Calculated properties

[HSE06 hybrid DFT] Ti2FeRh2CuAl2 [P-4m2]: density of states within about 0.4 eV of the Fermi level = 0.265 states/eV per atom
[HSE06 hybrid DFT] MgRuSi4 [Fmmm], neutral Mg vacancy (V_Mg), periodic cell with 24 atoms: density of states within about 0.4 eV of the Fermi level = 0.182 states/eV per atom
[r2SCAN meta-GGA] SrAu3Ag2 [P6/mmm], Li-on-Au substitution (Li_Au), 1 out of 18: density of states within about 0.4 eV of the Fermi level = 0.351 states/eV per atom
[GGA-PBEsol] CaHf4S8 [R-3m], Nb-on-Hf substitution (Nb_Hf) (site 1 of 2), 1 out of 8: density of states within about 0.4 eV of the Fermi level = 0.310 states/eV per atom
[TM] LaPd4Se2 [P4_2/mnm], Cl-on-Se substitution (Cl_Se), 1 out of 8: density of states within about 0.4 eV of the Fermi level = 0.407 states/eV per atom
[HSE06 hybrid DFT] Ta2GaC MAX phase [P63/mmc], Ag substituting for Ga, 1 in 8: density of states within about 0.4 eV of the Fermi level = 0.292 states/eV per atom
[r²SCAN+rVV10] full-Heusler MnCo2Ge, Zn-on-Ge substitution (Zn_Ge), 1 out of 8: density of states within about 0.4 eV of the Fermi level = 0.446 states/eV per atom, spin polarisation near the Fermi level = 45.62 %, net spin moment of the cell = 38.55 μB, largest spin moment on one atom = 3.182 μB
[HSE06 hybrid DFT] Y2PdCu3Ga4 [C222], Zn-on-Ga substitution (Zn_Ga) (site 3 of 3), 1 out of 12: density of states within about 0.4 eV of the Fermi level = 0.409 states/eV per atom
[GAM] V3Cr2Al2 [R-3m], neutral Al-on-Cr antisite, 28-atom cell (remark: doubtful): density of states within about 0.4 eV of the Fermi level = 0.820 states/eV per atom, spin polarisation near the Fermi level = 9.04 %, net spin moment of the cell = 3.787 μB, largest spin moment on one atom = 1.856 μB
[r2SCAN meta-GGA] Mg5In [C2/m], Ca-on-Mg substitution (Ca_Mg) (site 3 of 3), 1 out of 45 (remark: doubtful): density of states within about 0.4 eV of the Fermi level = 0.374 states/eV per atom
[GGA-PBEsol] Cu4ZnSn [F-43m], Ga-on-Sn substitution (Ga_Sn), 1 out of 4: density of states within about 0.4 eV of the Fermi level = 0.323 states/eV per atom
[GAM] Sc2AgGa [P4/mmm]: density of states within about 0.4 eV of the Fermi level = 0.845 states/eV per atom
[HISS] Mg2ZnGa9 [P4/mmm], Sn substituting for Ga (site 3 of 4), 1 in 18: density of states within about 0.4 eV of the Fermi level = 0.282 states/eV per atom
[HSE06 hybrid DFT] Mg2Hf2Ti [I4/mmm], neutral Hf vacancy (V_Hf), periodic cell with 25 atoms: density of states within about 0.4 eV of the Fermi level = 0.554 states/eV per atom
[r²SCAN+rVV10] FePt9Ga2 [P4/mmm] (remark: not the ground state): density of states within about 0.4 eV of the Fermi level = 0.594 states/eV per atom, spin polarisation near the Fermi level = 5.61 %, largest spin moment on one atom = 3.650 μB
[r²SCAN+rVV10] BaNiCu2 [R-3m], Zn-on-Cu substitution (Zn_Cu), 1 out of 16: density of states within about 0.4 eV of the Fermi level = 0.606 states/eV per atom